Calculated properties

Compound  Space group  Case  Functional  Remark  Result
TaMoN2(10-10) slab  P-3m1  9.9 Å thick  DFT (PBEsol)  -  near-Fermi-level density of states (DOS, window half-width ≈ 0.2 eV) 0.391 states/eV per atom
WMo  Cmmm  (100) surface, 9.4 Å film  optB86b-vdW  -  work function 4.29 eV
Ge3Si3N8  R3  neutral vacancy on the Ge sublattice, supercell size: 28 atoms, reference: pure elements  r2SCAN meta-GGA  doubtful: it includes the strain energy of another functional's geometry  formation energy 8.09 eV
Mg3ZnIn2  P-62m  (010) surface, 9.9 Å film  r2SCAN meta-GGA  -  work function 3.62 eV
Ga2O3  -  (0001) slab, ~9 Å thick, outermost Ga replaced by Lu  SCAN  -  calculated Eg 2.09 eV
W2SSe3  P3m1  -  optB88-vdW  -  calculated max. energy gap near EF 0.806 eV; calculated HOMO-LUMO energy gap ΔEHL 0.806 eV
ferroelectric NaNO2(0 1 0) slab  -  8.1 Å thick  DFT (PBEsol)  -  surface formation energy 0.35 J/m^2
Zn4TeSe2S  P-42m  -  SevenNet-l3i5 (machine-learned potential)  -  enthalpy of formation -0.65 eV/atom